Calculated properties

Co1 In1 Pd1 Sc1 in P4/nmm by r2SCAN+rVV10 (remark: the magnetic order is undecided) => net moment 0.00 μB per atom